- coincidence interface of RuAl(110) with N-terminated TiN(111), near-coincidence 13:21 cell, rotated through 11.3°, TiN layer under 1.7% and -1.2% in-plane strain: r2SCAN meta-GGA (remark: not checked against measurements; an idealized interface) work of cleaving inside the RuAl, leaving its interfacial layer attached 4.56 J/m²
- the reaction CH2NH* → CH2* + NH* on Si-terminated C49-TiSi2(021) (axes a < c < b): RPBE//rev-vdW-DF2 (remark: the surface itself rearranges) activation barrier from the adsorbed reactant 0.87 eV
- cleavage of adsorbed CNH2 into NH2* and C* at the IrSi(011) surface terminated by Si atoms (Miller indices for b < a < c): rev-vdW-DF2 C-N distance in the transition state (breaking bond) 2.02 Å, magnitude of the transition state's imaginary frequency (rigid slab) 304 cm-1, net Bader charge on the adsorbate in the transition state -0.75 e, zero-point correction to the forward barrier -0.08 eV
- gaseous TaCpCl4, name: tetrachloro(cyclopentadienyl)tantalum: r²SCAN-D4//ωB97X-D3(BJ) (remark: not checked against measurements) vertical ionization energy 9.30 eV, adiabatic ionization energy 9.03 eV, vertical electron affinity 1.92 eV, adiabatic electron affinity 2.19 eV, anion vertical detachment energy 2.35 eV
- amorphous In-Ga-Zn oxide (In:Ga:Zn = 1:2:1), In atom (bonded to 6 O; 2.95 Å from the defect) at interstitial H (charge -1; as a hydroxyl; nearest metals Zn at 2.3 Å, Ga at 2.4 Å, Zn at 2.9 Å, In at 2.9 Å and Ga at 3.0 Å): LAK on r²SCAN geometries (remark: such values missed their lab check, which had only other elements; a learned potential made the glass; metals trap two of the electrons, and in HSE06 such forms are almost never as stable as charge +1; includes a lasting rearrangement of the glass) quadrupole coupling C_Q of ¹¹⁵In -163 MHz
- amorphous In-Ga-Zn oxide (In:Ga:Zn = 2:1:1), In atom (bonded to 6 O at 2.05 to 2.51 Å), defect-free, quenched sample 2: HSE06 on r²SCAN geometries (remark: such values missed their lab check, which had only other elements; a learned potential made the glass) quadrupole coupling C_Q of ¹¹⁵In 439 MHz
- Si(111):H with one H on every atop site, band of the umbrella of CH3 bonded to C (3 modes per cell) at the reacting site after the step Si-H* + Hf(NEtMe)4 → Si-Hf(NEtMe)3* + HNEtMe, 1.2 nm² surface cell: r²SCAN+rVV10 (remark: the product may have lower forms) harmonic wavenumber (intensity-weighted mean) 1379 cm-1
- bare Mo(110), C atom (bonded to 3 H and N; one of 6 alike) of intact adsorbed ZrCp(NMe2)3, coverage 0.89 per nm²: r²SCAN+rVV10 shortest bond length C-H 1.09 Å, longest bond length C-H 1.12 Å, bond length C-N 1.46 Å, height above the adsorbate-free surface's top heavy atom 2.8 Å
- the reaction CH2OH* → CH2* + OH* on Si-terminated PtSi(011) (axes b < a < c): r²SCAN+rVV10//rev-vdW-DF2 (remark: the same calculation in rev-vdW-DF2 missed its lab check) activation barrier from the adsorbed reactant 0.61 eV
- gas-phase reaction WO2(NEtMe)2 → WO2(NEtMe) + NEtMe: PBE0-D3(BJ) W-N distance to the leaving ligand in the reactant 1.936 Å, total Wiberg-Mayer bond order to the leaving ligand 0.94, relaxed force constant of the bond that breaks 413 N/m, Bader charge on the leaving ligand in the reactant -0.42 e, electronic dissociation energy to unrelaxed fragments 398 kJ/mol
- 4H-silicon carbide, Pt at the C position (Pt_{C}), polytype 4H, cubic (k) C lattice site, charge state q = +2: r2SCAN meta-GGA displacement of Pt from the lattice site 0.38 Å
- amorphous oxide with a metal composition of In:Ga:Zn = 2:1:2, Zn atom (bonded to 3 O and 1 H; to 4 O without the defect; 1.87 Å from the defect) at an O vacancy holding one H (charge -1; as H on metal; the missing O was bonded to 1 In, 1 Ga and 1 Zn; nearest metals Ga at 1.9 Å, Zn at 1.9 Å, In at 2.2 Å, In at 3.5 Å and Ga at 3.5 Å): HSE06 on r²SCAN geometries (remark: such values missed their lab check; a learned potential made the glass; it may ionize in a larger cell; metals trap two of the electrons, and in HSE06 such forms are almost never as stable as charge +1; the sign means little, as η is near 1) quadrupole coupling C_Q of ⁶⁷Zn 29.2 MHz